Formula  Symmetry  System  Functional  Remark  Result
cubic trihafnium tetranitride  I4̄3d, No. 220  point defect Lu(Hf), on 1 of 24 sublattice sites  DFT-r2SCAN  doubtful  substitution energy 1.29 eV
Y2RuCo  Fm-3m  -  DFT-r2SCAN  -  volume 19.0 Å³/atom
RuOsTe4  P2/m  neutral Os interstitial, 24-atom cell, from the pure elements  SevenNet-0 (machine-learned potential)  -  formation energy 1.60 eV
Al1 Au1 Sr2  R3m, No. 160  neutral point defect V(Sr) (site 2 of 2), 52-atom supercell, referenced to the pure elements  DFT-PBEsol  -  formation energy 1.90 eV
(112̄0)-oriented Co1 Ni2 Pd1 surface  P6̄m2, No. 187  film 7.7 angstroms in thickness  DFT-PBEsol  -  magnetic moment 0.88 μB/atom
Fe1 Ni6 Rh1  P6̄m2, No. 187  neutral point defect Fe(Ni) (site 2 of 2), 24 atoms/cell  DFT-PBEsol  -  density of states within about 0.4 eV of the Fermi level 1.162 states/eV per atom; spin polarisation near the Fermi level -47.98 %; net spin moment of the cell 24.48 μB; largest spin moment on one atom 2.931 μB
As3 Ga5 In1 P3  Pmm2, No. 25  neutral point defect Oᵢ, 24-atom supercell, referenced to the pure elements  DFT-PBEsol  -  formation energy -1.41 eV
Au1 Ni4 S8  F4̄3m, No. 216  point defect In(Au), on 1 of 4 sublattice sites  vdW-DF-cx  -  density of states within about 0.4 eV of the Fermi level 0.592 states/eV per atom
In1 Nb1 S2  -  (112̄0)-oriented slab, approximately 8 Å thick, with Ta on the outermost Nb sites  DFT-HSE06  -  work function 4.05 eV
(010)-oriented Ag1 Au4 Cu3 Sn4 surface  C2/m, No. 12  film 6.5 angstroms in thickness  r2SCAN+D3(BJ)-ATM  doubtful: the k-mesh, or the interpolation on it, may be too coarse  work function 4.47 eV
Sb2 Se1 Te2  P2₁/m, No. 11  two-dimensional (2D) nanosheet, 3-layer-thick film  r2SCAN+D3(BJ)  -  cleavage energy 0.30 J/m2
(001)-oriented Co4 In1 O8 surface  F4̄3m, No. 216  film 4.1 angstroms in thickness  DFT-HSE06  doubtful: differences from other cells or methods may come from unequal k-meshes, smearings or other settings  largest spin moment on one atom 1.476 μB
(010)-oriented Br1 Ca1 I2 K1 surface  P2₁/m, No. 11  film 9.2 angstroms in thickness  r2SCAN+D3(BJ)  -  electron affinity 1.91 eV
InAl3N4  P21  C substituting for N (site 1 of 4), 1 in 16  DFT-HSE06  -  theoretical widest gap near the Fermi level 1.871 eV; theoretical gap between filled and empty levels 1.581 eV; net spin moment of the cell 1 μB; largest spin moment on one atom 0.456 μB
Br2 F1 Y1  -  two-dimensional (2D) nanosheet  DFT (LDA)  -  electron affinity 3.99 eV
N4 Pb1 Si3 Ti8  R3̄m, No. 166  -  DFT-HSE06  -  theoretical band gap 0.00 eV